Computed values

Randomly distributed Mg_Al substitutional defects in IrAl [Pm-3m] (24% of Al sites, equivalent to 11.8 per 100 total lattice sites) was studied in r2SCAN on PBEsol geometries, where its DOS at E_F equals 0.12 states/(eV atom).
Within LDA on PBEsol geometries, randomly distributed Mo_Ni substitutional defects in nickel monoaluminide (NiAl) [Pm-3m] (12% of Ni sites, equivalent to 6.1 per 100 total lattice sites) is found to have a DOS at E_F of 0.45 states/(eV atom).
A freestanding 1.17-nm-thick (10-10)-oriented thin film of elemental ruthenium (Ru) [P63/mmc] (ordered hydrogen adlayer of 8.7 atoms per nm² on top of a slab of 10 atomic layers, each face cut at a plane of ruthenium 0.78 Å above the next plane) was studied in PBEsol on rescaled r2SCAN geometries (remark: functionals differ widely on its moments), where its DOS at E_F per conductor atom equals 1.11 states/(eV atom).
A free-standing wire, 0.83 nm across and running along [100], of zirconium disilicide (ZrSi2) [Cmcm] (12 atoms per unit cell, composition Zr4Si8) was studied in DFT-r2SCAN (remark: partly reconstructed from the ideal cut), where its DOS at E_F equals 0.233 states/(eV atom).
Randomly located cobalt vacancy defects (V_Co) in dicobalt silicide (Co2Si) [Pnma] (12.0 per 100 lattice sites, i.e. 18% of the Co sublattice, ferromagnetic initialization) was studied in r2SCAN on PBEsol geometries (remark: any ferromagnetism of this host is weak, and may not be real; a cell changed shape, which a film might not allow; this functional tends to overestimate metals' moments), where its DOS at E_F equals 0.59 states/(eV atom).
A free-standing 0.22 nm thick (0001) film of Re [P63/mmc] (1 atomic layer) was studied in PBEsol on rescaled r2SCAN geometries (remark: the relaxation wasn't fully converged), where its DOS at E_F equals 2.14 states/(eV atom).
Within DFT-PBEsol, randomly distributed Ti_Mo substitutional defects in molybdenum (Mo) [Im-3m] (12.0 defects per 100 lattice sites) is found to have a DOS at E_F of 0.53 states/(eV atom).
Randomly placed Ta atoms on Ti sites in TiSi2 [Fddd] (11.9 per 100 lattice sites, or 36% of the Ti sites) was studied in LDA on PBEsol geometries, where its DOS at E_F equals 0.19 states/(eV atom).
Within RPBE on rescaled r2SCAN geometries, a free-standing 0.95 nm diameter [2-1-10] nanowire of Al3Ir [P63/mmc] (20 atoms per repeat, as Al15Ir5) is found to have a DOS at E_F of 0.454 states/(eV atom).
Within DFT-PBEsol, randomly distributed Zn_Al substitutional defects in scandium trialuminide (Al3Sc) [Pm-3m] (16% of Al sites, equivalent to 12.0 per 100 total lattice sites) is found to have a DOS at E_F of 0.33 states/(eV atom).
Within PBEsol on rescaled r2SCAN geometries, a freestanding 0.78-nm-thick (111)-oriented thin film of OsAl [Pm-3m] (9 atomic layers, symmetric Al termination) is found to have a DOS at E_F of 0.956 states/(eV atom).
Randomly distributed Ti_Ta substitutional defects in elemental tantalum (Ta) [Im-3m] (12.0 defects per 100 lattice sites) was studied in LDA on PBEsol geometries, where its DOS at E_F equals 1.4 states/(eV atom).
A freestanding 0.43-nm-thick (10-10)-oriented thin film of Cu2Al3 [P-3m1] (4 atomic layers, symmetric Al termination) was studied in RPBE on rescaled r2SCAN geometries, where its DOS at E_F equals 0.413 states/(eV atom).
A free-standing 0.97 nm diameter [100] nanowire of Mo3Al [Pm-3n] (24 atoms per repeat, as Al6Mo18) was studied in PBEsol on rescaled r2SCAN geometries (remark: functionals differ widely on its moments), where its DOS at E_F equals 0.912 states/(eV atom).
A free-standing wire, 0.49 nm across and running along [001], of Cu3Al [Pmmn] (a shorter than b, 7 atoms per repeat, as Al2Cu5) was studied in RPBE on rescaled r2SCAN geometries (remark: partly reconstructed from the ideal cut; run without spin, though it may be magnetic), where its DOS at E_F equals 0.990 states/(eV atom).
Antisite disorder in RhSi [Pnma] (long-range order parameter 0.50, where 1 is ordered and 0 random) was studied in LDA on PBEsol geometries (remark: the lattice partly rebuilt itself on relaxing; a cell changed shape, which a film might not allow; not fully relaxed), where its DOS at E_F equals 0.38 states/(eV atom) and its E − E_perfect per atom equals 0.284 eV atom⁻¹.